With r2SCAN meta-GGA, we obtain for Zn substituting for In (site 2 of 2) in CsYIn2Cl6 (space group R3) (1 in 6) (remark: doubtful: it includes the strain energy of another functional's geometry) an energy of substitution of 1.28 eV.

Calculations on a (110)-oriented ordered Sr₀.₅Ca₁.₅Zn surface (space group P4mm) (7.9 Å film) with DFT (PBEsol) (remark: doubtful) yield a density of electronic states g(E) within roughly 0.2 eV on either side of the Fermi level of 0.916 states/eV per atom.

With DFT (PBEsol), we obtain for a (101̄1)-oriented Sc₄Ir₂Pt surface (space group R3̄m) (11.5 Å film) an E_vac − EF of 3.04 eV.

With HSE06 hybrid DFT, we obtain for Ga substituting for Ge in Ge2SiN4 (space group I41/amd) (1 in 8) a calculated energy gap between occupied and unoccupied states of 0.000 eV and a largest atomic spin magnetic moment of 0.123 μB.

With r2SCAN meta-GGA, we obtain for a neutral N vacancy (site 1 of 2) in Sc2Hf3NbN6 (space group C2/m) (36-atom cell) a density of electronic states g(E) within roughly 0.4 eV on either side of the Fermi level of 0.254 states/eV per atom.

With HSE06 hybrid DFT, we obtain for a (110)-oriented Hf₄MoPd surface (space group P4/mmm) (4.7 Å film) an E_vac − EF of 4.05 eV.

With HSE06 hybrid DFT, we obtain for the (11-20) surface of VMo2C2 (space group R-3m) (5.9 Å film) (remark: doubtful: it includes the strain energy of another functional's geometry) an E_surf of 3.14 J m⁻².

With r2SCAN meta-GGA, we obtain for a neutral Sr-site vacancy (V_Sr) in SrRuFeGe₂ (space group I4̄m2) (25-atom cell) an average outward displacement of the defect's nearest neighbors of -0.018 angstrom and a max. displacement of host atoms of 0.064 angstrom.

With BEEF-vdW, we obtain for ScPoBr (space group Pmmn) a heat of formation of -1.34 eV atom⁻¹.

With rVV10, we obtain for an O-on-S substitution (O_S) (next to 2 Mo and 1 W) in W₂TiMoS₈ (space group Pmm2) (1 in 32) an energy of substitution of -1.17 eV.

With DFT (PBEsol), we obtain for Ga substituting for Ge in TiGeO4 (space group Cmmm) (1 in 4) a calculated maximum bandgap in the neighbourhood of the Fermi energy of 1.473 eV and a calculated energy gap between occupied and unoccupied states of 0.000 eV.

With r2SCAN meta-GGA, we obtain for a (100)-oriented CaMgP surface (space group I4/mmm) (4.1 Å film) a conduction band minimum below the vacuum level of 2.50 eV.